DFT results

Crystal; Symmetry; Functional; Result
BaAg2Sb2; I4/mmm; r2SCAN meta-GGA; "spin polarisation of the current, negative for the minority spin 0.0 %; lowest plasma frequency of any direction 1.32 eV; highest plasma frequency of any direction 4.14 eV; resistivity times mean free path 33.8 10⁻¹⁶ Ω m²; resistivity times mean free path, along the best axis 24.2 10⁻¹⁶ Ω m²; resistivity times mean free path, along the worst axis 167.5 10⁻¹⁶ Ω m²"
tetragonal Mn₃CuAu; P4/nmm; r2SCAN meta-GGA; "spin polarisation of the current, negative for the minority spin 0.0 %; lowest plasma frequency of any direction 1.28 eV; highest plasma frequency of any direction 5.07 eV; resistivity times mean free path 17.1 10⁻¹⁶ Ω m²; resistivity times mean free path, along the best axis 11.8 10⁻¹⁶ Ω m²; resistivity times mean free path, along the worst axis 165.2 10⁻¹⁶ Ω m²"
fluorite-type LaH₂; Fm3̄m; r²SCAN+rVV10; "spin polarisation of the current, negative for the minority spin 0.0 %; root-mean-square Fermi velocity 5.53 10⁵ m/s; lowest plasma frequency of any direction 4.01 eV; resistivity times mean free path 17.2 10⁻¹⁶ Ω m²; resistivity times mean free path, along the best axis 17.2 10⁻¹⁶ Ω m²; resistivity times mean free path, along the worst axis 17.2 10⁻¹⁶ Ω m²"
TaSiAs; P4/nmm; r²SCAN+rVV10; "spin polarisation of the current, negative for the minority spin 0.0 %; root-mean-square Fermi velocity 4.46 10⁵ m/s; lowest plasma frequency of any direction 2.60 eV; resistivity times mean free path 30.9 10⁻¹⁶ Ω m²; resistivity times mean free path, along the best axis 28.0 10⁻¹⁶ Ω m²; resistivity times mean free path, along the worst axis 32.7 10⁻¹⁶ Ω m²"
orthorhombic Ta₆NbGe; Pmm2; r2SCAN meta-GGA; "spin polarisation of the current, negative for the minority spin 0.0 %; lowest plasma frequency of any direction 2.83 eV; highest plasma frequency of any direction 2.97 eV; resistivity times mean free path 16.1 10⁻¹⁶ Ω m²; resistivity times mean free path, along the best axis 15.3 10⁻¹⁶ Ω m²; resistivity times mean free path, along the worst axis 17.2 10⁻¹⁶ Ω m²"
hP16-WB₃; P6₃/mmc; r2SCAN meta-GGA; "spin polarisation of the current, negative for the minority spin 0.0 %; lowest plasma frequency of any direction 2.53 eV; highest plasma frequency of any direction 3.50 eV; resistivity times mean free path 41.1 10⁻¹⁶ Ω m²; resistivity times mean free path, along the best axis 28.2 10⁻¹⁶ Ω m²; resistivity times mean free path, along the worst axis 53.3 10⁻¹⁶ Ω m²"
Ca2Ni2CN; P4/mmm; r²SCAN+rVV10; "spin polarisation of the current, negative for the minority spin 0.0 %; root-mean-square Fermi velocity 6.05 10⁵ m/s; lowest plasma frequency of any direction 1.46 eV; resistivity times mean free path 12.2 10⁻¹⁶ Ω m²; resistivity times mean free path, along the best axis 4.3 10⁻¹⁶ Ω m²; resistivity times mean free path, along the worst axis 137.9 10⁻¹⁶ Ω m²"
cubic Ta₃Sn; Pm3̄n; r2SCAN meta-GGA; "spin polarisation of the current, negative for the minority spin 0.0 %; lowest plasma frequency of any direction 3.92 eV; highest plasma frequency of any direction 3.92 eV; resistivity times mean free path 10.9 10⁻¹⁶ Ω m²; resistivity times mean free path, along the best axis 10.9 10⁻¹⁶ Ω m²; resistivity times mean free path, along the worst axis 10.9 10⁻¹⁶ Ω m²"
trigonal Ca₂Tl₂N; P3̄m1; r²SCAN+rVV10; "spin polarisation of the current, negative for the minority spin 0.0 %; root-mean-square Fermi velocity 5.28 10⁵ m/s; resistivity times mean free path 27.4 10⁻¹⁶ Ω m²; resistivity times mean free path, along the best axis 18.7 10⁻¹⁶ Ω m²; highest plasma frequency of any direction 4.01 eV"
hexagonal Sc₅Tl₃; P6₃/mcm; DFT (PBEsol); spin polarisation of the current, negative for the minority spin 0.0 %
CaCu4Al8; I4/mmm; r²SCAN+rVV10; "spin polarisation of the current, negative for the minority spin 0.0 %; root-mean-square Fermi velocity 7.47 10⁵ m/s; lowest plasma frequency of any direction 4.45 eV; resistivity times mean free path 19.4 10⁻¹⁶ Ω m²; resistivity times mean free path, along the best axis 19.1 10⁻¹⁶ Ω m²; resistivity times mean free path, along the worst axis 20.0 10⁻¹⁶ Ω m²"
ScOs; Pm-3m; r2SCAN meta-GGA; "spin polarisation of the current, negative for the minority spin 0.0 %; lowest plasma frequency of any direction 8.10 eV; highest plasma frequency of any direction 8.10 eV; resistivity times mean free path 5.4 10⁻¹⁶ Ω m²; resistivity times mean free path, along the best axis 5.4 10⁻¹⁶ Ω m²; resistivity times mean free path, along the worst axis 5.4 10⁻¹⁶ Ω m²"
orthorhombic Pd₃Be; Pnma; r2SCAN meta-GGA; "spin polarisation of the current, negative for the minority spin 0.0 %; lowest plasma frequency of any direction 3.67 eV; highest plasma frequency of any direction 4.02 eV; resistivity times mean free path 17.0 10⁻¹⁶ Ω m²; resistivity times mean free path, along the best axis 16.4 10⁻¹⁶ Ω m²; resistivity times mean free path, along the worst axis 18.0 10⁻¹⁶ Ω m²"
tetragonal Nb₅Ga₃; I4/mcm; r2SCAN meta-GGA; "spin polarisation of the current, negative for the minority spin 0.0 %; lowest plasma frequency of any direction 1.92 eV; highest plasma frequency of any direction 3.74 eV; resistivity times mean free path 23.4 10⁻¹⁶ Ω m²; resistivity times mean free path, along the best axis 14.0 10⁻¹⁶ Ω m²; resistivity times mean free path, along the worst axis 35.3 10⁻¹⁶ Ω m²"
trigonal CsPd₆B₂; P3̄1m; r2SCAN meta-GGA; "spin polarisation of the current, negative for the minority spin 0.0 %; lowest plasma frequency of any direction 2.07 eV; highest plasma frequency of any direction 5.75 eV; resistivity times mean free path 17.1 10⁻¹⁶ Ω m²; resistivity times mean free path, along the best axis 12.2 10⁻¹⁶ Ω m²; resistivity times mean free path, along the worst axis 83.0 10⁻¹⁶ Ω m²"
tetragonal LaFeGe₃; I4mm; r2SCAN meta-GGA; "spin polarisation of the current, negative for the minority spin 51 %; lowest plasma frequency of any direction 3.30 eV; highest plasma frequency of any direction 3.32 eV; resistivity times mean free path 24.3 10⁻¹⁶ Ω m²; resistivity times mean free path, along the best axis 23.2 10⁻¹⁶ Ω m²; resistivity times mean free path, along the worst axis 24.9 10⁻¹⁶ Ω m²"
hexagonal K₂Mo₃S₃; P6̄m2; r²SCAN+rVV10; "spin polarisation of the current, negative for the minority spin 0.0 %; root-mean-square Fermi velocity 3.26 10⁵ m/s; lowest plasma frequency of any direction 0.79 eV; resistivity times mean free path 36.7 10⁻¹⁶ Ω m²; resistivity times mean free path, along the best axis 14.7 10⁻¹⁶ Ω m²; resistivity times mean free path, along the worst axis 144.1 10⁻¹⁶ Ω m²"
hexagonal Nb₂FeC; P6₃/mmc; r2SCAN meta-GGA; "spin polarisation of the current, negative for the minority spin 24 %; lowest plasma frequency of any direction 3.07 eV; highest plasma frequency of any direction 3.63 eV; resistivity times mean free path 15.2 10⁻¹⁶ Ω m²; resistivity times mean free path, along the best axis 13.7 10⁻¹⁶ Ω m²; resistivity times mean free path, along the worst axis 19.5 10⁻¹⁶ Ω m²"
hexagonal Ba₄CdSn₆; P6̄m2; r²SCAN+rVV10; "spin polarisation of the current, negative for the minority spin 0.0 %; ratio of the highest to the middle plasma frequency 3.4"
trigonal Nb₆C₇; P3̄m1; r²SCAN+rVV10; "spin polarisation of the current, negative for the minority spin 0.0 %; root-mean-square Fermi velocity 3.73 10⁵ m/s; lowest plasma frequency of any direction 2.42 eV; resistivity times mean free path 16.7 10⁻¹⁶ Ω m²; resistivity times mean free path, along the best axis 13.7 10⁻¹⁶ Ω m²; resistivity times mean free path, along the worst axis 29.7 10⁻¹⁶ Ω m²"
TiP-type ZrAs; P63/mmc; r²SCAN+rVV10; "spin polarisation of the current, negative for the minority spin 0.0 %; root-mean-square Fermi velocity 4.49 10⁵ m/s; lowest plasma frequency of any direction 2.36 eV; resistivity times mean free path 27.3 10⁻¹⁶ Ω m²; resistivity times mean free path, along the best axis 23.8 10⁻¹⁶ Ω m²; resistivity times mean free path, along the worst axis 38.2 10⁻¹⁶ Ω m²"
tetragonal La₂H₅; I4₁/amd; r²SCAN+rVV10; "spin polarisation of the current, negative for the minority spin 0.0 %; root-mean-square Fermi velocity 3.94 10⁵ m/s; lowest plasma frequency of any direction 1.88 eV; resistivity times mean free path 39.0 10⁻¹⁶ Ω m²; resistivity times mean free path, along the best axis 27.4 10⁻¹⁶ Ω m²; resistivity times mean free path, along the worst axis 49.6 10⁻¹⁶ Ω m²"
monoclinic Th₃B₂C₃; P2/m; r²SCAN+rVV10; "spin polarisation of the current, negative for the minority spin 0.0 %; root-mean-square Fermi velocity 5.12 10⁵ m/s; lowest plasma frequency of any direction 2.14 eV; resistivity times mean free path 21.3 10⁻¹⁶ Ω m²; resistivity times mean free path, along the best axis 15.4 10⁻¹⁶ Ω m²; resistivity times mean free path, along the worst axis 51.6 10⁻¹⁶ Ω m²"
orthorhombic LaRuSn; Pnma; r2SCAN meta-GGA; "spin polarisation of the current, negative for the minority spin 0.0 %; lowest plasma frequency of any direction 2.16 eV; highest plasma frequency of any direction 3.10 eV; resistivity times mean free path 24.7 10⁻¹⁶ Ω m²; resistivity times mean free path, along the best axis 17.6 10⁻¹⁶ Ω m²; resistivity times mean free path, along the worst axis 34.1 10⁻¹⁶ Ω m²"